First-principles data

compound; symmetry; system; method; result; observed
tetragonal PtZn8; No. 139; (001) plane strained biaxially by +2%; r²SCAN; out-of-plane strain normal to (001) -2.422 %; -
La2Cu2AlInGa4; Pmm2; +0.75% biaxial strain in the (100) plane; vdW-DF-C09; density of states N(E) averaged over approximately E_F ± 0.2 eV 0.287 states/eV per atom; -
tetragonal Sc3AuIn2; No. 123; -; RPA@r2SCAN; ΔE_f -0.56 eV per atom; -
monoclinic NbZrSe2Te2; No. 12; -; r2SCAN+D3(BJ); softest optical mode frequency at q = 0 (negative if unstable) 78.46 cm⁻¹; -
rhombohedral carbon dioxide; No. 166; -; rVV10; "direction-averaged hole mass m_h (harmonic mean) 2.762 mₑ; Hill shear modulus 5.87 GPa; Hill-averaged Young's modulus 14.99 GPa; elastic modulus C11 20.35 GPa; elastic modulus C12 10.16 GPa"; CO2 (solid, Pa-3): Young's modulus 13.12 GPa (80 K)
cubic SrCu3Ge4O12; No. 204; -; HSE06; mean atomic volume 9.6 Å^3/atom; -
trigonal Cd3ZnS3Te; No. 156; under 2 GPa; HSE06; mean atomic volume 25.4 Å^3/atom; -
Cd2LuPt; Cmcm; -; PBEsol; density of states N(E) averaged over approximately E_F ± 0.2 eV 0.431 states/eV per atom; -